{"compound": "NH2OH + SiH(OH)2(SiH3) → SiH(OH)2(ONH2) + SiH4 (in water)", "system": "in pure water, 1 M undissociated molecules, continuum solvation only", "method": "DLPNO-CCSD(T)/CBS//B3LYP-D4 plus ωB97M-V/SMD solvation", "remark": "checked against only a few measurements", "Gibbs energy of reaction at 25 °C [kJ/mol]": -115.5}
{"compound": "the aqueous reaction H2O + TiF3(NH2) → NH3 + TiF3(OH)", "system": "undissociated molecules at 1 mol/L in pure water, no explicit solvent", "method": "DLPNO-CCSD(T)/CBS//B3LYP-D4 plus ωB97M-V/SMD solvation", "remark": "checked against only a few measurements", "Gibbs energy of reaction at 25 °C [kJ/mol]": -49.8}